[MACE-MPA-0 (machine-learned potential)] La₂Fe₄AsPN₂ [Amm2] (remark: doubtful: the cell and its end members may not have kept one structure): mixing enthalpy with respect to Cmcm LaFe₂PN and Cmcm LaFe₂AsN = -0.445 meV/atom